Simulation summary

As$_4$Cu$_2$La$_3$Zn$_2$ in No. 164 by DFT (r2SCAN) => states at the Fermi level 0.70 per eV per atom
MoO$_6$PaPu in No. 163 by r2SCAN shifted to the HSE06 gap => computed onset above band gap 0.10 eV, onset of direct absorption at 10 per μm 1.09 eV, direct absorption at 589 nm 34 per μm, efficiency of an ideal solar cell 0.5 μm thick by direct absorption 27.3 %
Ca$_2$GeSe$_4$Sn in No. 10 by r2SCAN+rVV10 => gap slope with pressure -19.3 meV/GPa, computed gap slope with log volume 1.08 eV, computed least direct gap slope with log volume 1.08 eV, hydrostatic bulk modulus 56.1 GPa
HfPSbTi in No. 164 by DFT (r2SCAN) => mean Bader basin volume (Hf) 14.2 Å³, mean Bader basin volume (Ti) 10.6 Å³, mean Bader basin volume (Sb) 29.6 Å³, mean Bader basin volume (P) 22.7 Å³
FeO$_4$V$_2$ in No. 15 by r2SCAN+U => electron mass (at 3° from the normal to the bc plane) 7.4 m_e, electron mass (along b) 20 m_e, electron mass (at 3° from c) 22 m_e
Sr2GaGeAs in P21/m by r2SCAN+rVV10 => quadrupole coupling size (Ge) 14.6 MHz, highest NQR line (Ge) 2.23 MHz, field gradient Vzz (As) -13.2 ×10²¹ V/m², field gradient's asymmetry (As) 0.91, quadrupole coupling size (As) 99.4 MHz, highest NQR line (As) 56.2 MHz
Pd$_4$Zn$_3$Zr$_2$ in No. 12 by DFT (r2SCAN) => width of hyperbolic range 0.00 eV, mean interband ε2 from 800 to 2500 nm 38
Cs3ICl2 in P-3m1 by hybrid DFT (HSE06) => computed least direct gap 4.99 eV, computed band gap with spin-orbit coupling 4.66 eV, computed least direct gap with spin-orbit coupling 4.66 eV
Cl$_8$LaNaPb$_2$ in No. 10 by r2SCAN+rVV10 shifted to the HSE06 gap => refractive index at 589 nm (at 29° from c) 1.89, refractive index at 589 nm (at 29° from a) 1.91, refractive index at 589 nm (along b) 1.94
RhSbY in No. 62 by DFT (r2SCAN) => absorption of a small sphere in water (400 to 700 nm) 15 μm²/μm³, absorption of a small sphere in water (700 to 1350 nm) 8.3 μm²/μm³
Ag$_2$K$_3$NaSb$_2$ in No. 6 by r2SCAN+rVV10 => formation energy -0.45 eV per atom
K$_2$Sc$_2$Se$_6$Sn in No. 12 by r2SCAN+rVV10 => field gradient Vzz (K) -1.86 ×10²¹ V/m², field gradient's asymmetry (K) 0.03, quadrupole coupling size (K) 2.72 MHz, highest NQR line (K) 1.36 MHz, field gradient Vzz (Sc) -0.19 ×10²¹ V/m², field gradient's asymmetry (Sc) 0.63
GaSe$_3$Ti in No. 62 by r2SCAN+rVV10 => mean Bader charge (Ga) 1.05 e, mean Bader charge (Ti) 1.61 e, mean Bader charge (Se) -0.89 e
Ca$_3$Mg$_4$Y in No. 123 by DFT (r2SCAN) => interband ε2 (3 eV) 7.7, interband ε2 (5 eV) 2.7
H$_2$O$_3$V in No. 15 by r2SCAN+U+rVV10 => gap slope with pressure -34.9 meV/GPa, computed gap slope with log volume 2.69 eV, computed least direct gap slope with log volume 2.62 eV, log moment slope with log volume 0.22, hydrostatic bulk modulus 77.1 GPa
Bi2InNbO7 in Imma by DFT (r2SCAN) => energy above hull 58 meV/atom, cohesive energy 4.94 eV/atom, density 8.09 g/cm³, formation energy with spin-orbit coupling -1.820 eV/atom
CoCuPd$_6$ in No. 123 by DFT (r2SCAN) => magnetisation 0.39 T, spin polarisation at Fermi level -46 %
AlHo$_2$Ni$_2$ in No. 71 by DFT (r2SCAN) => nearest neighbours (Ni–Ni) 2.49 Å, nearest neighbours (Ni–Al) 2.51 Å, nearest neighbours (Ho–Ni) 2.83 Å
CuSSrTe$_2$Y in No. 63 by r2SCAN+rVV10 => electron mass (along a) 0.30 m_e, electron mass (along b) 0.57 m_e, electron mass (along c) 0.77 m_e
S$_2$Sb$_2$Se in No. 166 by r2SCAN+rVV10 => electron density of states mass 0.40 m_e, effective density of conduction states at 300 K 6.3e+18 per cm³, distance to the next conduction band 0.74 eV, hole mass 0.57 m_e, hole density of states mass 1.8 m_e, effective density of valence states at 300 K 5.8e+19 per cm³
CuY$_2$ in No. 62 by DFT (r2SCAN) => resistivity times mean free path along worst axis 39.5 ×10⁻¹⁶ Ω m²
MgHgP2O7 in P-1 by DFT (r2SCAN) => volume 11.5 Å³ per atom
tetragonal Ge$_2$Lu$_2$O$_7$ by DFT (r2SCAN) => electron mass (in the ab plane) 0.46 m_e, electron mass (along c) 0.37 m_e
Ca2Ag7Al3 in P2/m by DFT (r2SCAN) => electrons per atom (filled shells, Ag 4d) 9.8, band centre from the Fermi level (filled shells, Ag 4d) -5.26 eV, electrons per atom (filled shells, Al 3p) 2.9, band centre from the Fermi level (filled shells, Al 3p) -2.89 eV